First-principles data

Within HSE06, the (1 0 0) face of orthorhombic Cd4HgS4Te (Imm2, no. 44) (4.2 Å thick film) is found to have a calculated direct band gap of 2.090 eV. Within GGA-PBEsol, Mg7In2Ga2 (C2/m) is found to have a minimum optical phonon frequency ω_min at the Γ point (imaginary modes negative) of 24.11 cm-1. Within LDA, orthorhombic AlGaTe5 (Cmc21, no. 36) (remark: doubtful: it includes the strain energy of another functional's geometry) is found to have a formation energy referenced to the Cmc21 phases of Ga2Te5 and Al2Te5 of -1.053 meV per atom. monoclinic Be2ZnCd2SSe4 (Cm, no. 8) was studied in r²SCAN, where its calculated VBM–CBM gap equals 2.04 eV. The (11-20) surface of CaAu3Zn3 (P63/m) (8.3 Å film) was studied in r²SCAN (remark: doubtful), where its N(E) within ~0.2 eV of E_F equals 0.314 states/eV per atom. Within GGA-PBEsol, a neutral N vacancy in ZrTi3N (Pm-3m) (35-atom cell) is found to have a N(E) within ~0.4 eV of E_F of 0.982 states/eV per atom. A neutral Al-on-Mo antisite (site 3 of 3) in NbMo3Al2C2 (P3m1) (32-atom cell) was studied in WC, where its N(E) within ~0.4 eV of E_F equals 0.540 states/eV per atom. An iridium substitutional on rhodium (site 1 of 5) in tetragonal Rh12CoNi3 (P4/mmm, no. 123) (8.33% Ir substitution) was studied in r²SCAN (remark: doubtful), where its net spin magnetisation per cell equals 10.34 μ_B. Within HSE06, a potassium substitutional on cesium in tetragonal Cs2NbClI5 (I4mm, no. 107) (25% K substitution) is found to have a N(E) within ~0.4 eV of E_F of 0.332 states/eV per atom. The (1 0 0) face of monoclinic FeIr2 (C2/m, no. 12) (9.3 Å thick film) was studied in GGA-PBEsol (remark: not the ground state), where its N(E) within ~0.2 eV of E_F equals 1.276 states/eV per atom, its near-E_F spin polarization equals 1.14 % and its largest atomic spin magnetic moment equals 2.277 μ_B. Within optPBE-vdW, neutral molybdenum on the nickel site in double perovskite Ba2MoNiO6 (40-atom supercell, elemental reference states) (remark: not the ground state; doubtful: it includes the strain energy of another functional's geometry) is found to have an E_form of -1.82 eV. tetragonal PdCuIn4 (I422, no. 97) was studied in r²SCAN+SOC (remark: doubtful), where its N(E) within ~0.2 eV of E_F equals 0.367 states/eV per atom. Within GGA-PBEsol, Rb2VBr6 (Fm-3m) is found to have a N(E) within ~0.4 eV of E_F of 0.444 states/eV per atom, a near-E_F spin polarization of 96.79 % and a largest atomic spin magnetic moment of 1.054 μ_B. The (0 0 1) face of orthorhombic Ti5MnPt6 (Immm, no. 71) (11.8 Å thick film) was studied in SevenNet-0 (machine-learned potential), where its surface energy equals 1.38 J/m². Within HSE06, a nickel substitutional on silicon in orthorhombic magnesium silicon nitride (substituted fraction x = 1/8) is found to have a calculated maximum bandgap in the neighbourhood of the Fermi energy of 2.510 eV, a calculated energy gap between occupied and unoccupied states of 1.182 eV, a net spin magnetisation per cell of 2 μ_B and a largest atomic spin magnetic moment of 1.416 μ_B. Measurements on undoped MgSiN2 (Pna21) find a band gap of 5.6 eV (X-ray emission and absorption). The (0 1 0) face of orthorhombic MnFeGe (Pmmn, no. 59) (7.5 Å thick film) was studied in GGA-PBEsol, where its N(E) within ~0.2 eV of E_F equals 0.775 states/eV per atom, its near-E_F spin polarization equals -32.13 % and its largest atomic spin magnetic moment equals 3.120 μ_B. The (100) surface of beta-MoB (Cmcm) (9.4 Å film) was studied in r²SCAN, where its ⟨d_NN⟩ equals 2.046 Å, its film thickness t from the outermost nuclear positions equals 7.805 Å and its min. internuclear distance equals 1.775 Å. Within PBEsol0, a neutral indium vacancy defect (site 2 of 8) in trigonal In8P5As3 (P3m1, no. 156) (48-atom simulation cell) (remark: doubtful: the moment doesn't fit the electron count, so bands are partly filled on this k-mesh) is found to have a calculated energy gap between occupied and unoccupied states of 0.000 eV, a net spin magnetisation per cell of 2 μ_B and a largest atomic spin magnetic moment of 0.344 μ_B. Within HSE06, triclinic In4Al4AsP5Sb2 (P1, no. 1) is found to have an E_f of -0.41 eV atom⁻¹. Within r²SCAN, the (001) surface of Zr2Ge (P4/nmm) (7.7 Å film) is found to have a surface energy of 1.80 J/m². A zirconium substitutional on calcium in orthorhombic CaCu2O3 (Pmmn, no. 59) (substituted fraction x = 1/8) was studied in GGA-PBEsol, where its N(E) within ~0.4 eV of E_F equals 0.312 states/eV per atom. Within r²SCAN, a sulfur substitutional on phosphorus in trigonal HgSbP (P3m1, no. 156) (substituted fraction x = 1/24) is found to have a lattice parameter a of 3.868 Å, a lattice parameter c of 5.785 Å, an average distance from the impurity site to the 6 nearest atoms of 2.917 Å and a ΔV/V (per-atom volumes) of -0.727 %. Within HSE06, neutral hafnium on the zirconium site (site 2 of 3) in orthorhombic HfZr3 (Pmm2, no. 25) (32-atom cell, Zr-rich growth conditions) (remark: doubtful: it includes the strain energy of another functional's geometry) is found to have an E_form of -0.01 eV. orthorhombic CoGa2 (Fddd, no. 70) was studied in AM05 (remark: doubtful: it includes the strain energy of another functional's geometry), where its E_f equals -0.28 eV atom⁻¹. A free-standing 2D crystal of monoclinic BaSbSe2F (P21/c, no. 14) (1 monolayer) was studied in HSE12+SOC, where its E_vac − E_VBM equals 6.16 eV. A thin (111)-oriented layer of K2VBr6 (thickness ≈ 12 Å, indices referred to the ordered cell) was studied in LDA, where its electron work function equals 5.80 eV. Within vdW-DF2, the (0 1 0) face of monoclinic ScIn3S6 (P21/m, no. 11) (3.8 Å thick film) is found to have an EA of 5.23 eV. The (0 0 1) face of monoclinic BeTlBr3 (C2/m, no. 12) (10.8 Å thick film) was studied in HISS+SOC, where its calculated direct band gap equals 4.819 eV. tetragonal CdHg3Se4 (I-42m, no. 121) was studied in GGA-PBEsol, where its calculated VBM–CBM gap equals 0.00 eV. Within AM05, a neutral molybdenum vacancy defect in triclinic Ta3Mo (P-1, no. 2) (32-atom simulation cell) is found to have a N(E) within ~0.4 eV of E_F of 1.073 states/eV per atom. A neutral silver vacancy defect in orthorhombic Mg4La2PtAg (Amm2, no. 38) (32-atom simulation cell) was studied in HSE06, where its N(E) within ~0.4 eV of E_F equals 0.513 states/eV per atom. A neutral lanthanum self-interstitial in orthorhombic La3Pt2Cu2Ge4 (Immm, no. 71) (33-atom supercell, elemental reference states) was studied in PET-OMat-S (machine-learned potential), where its E_form equals 2.50 eV.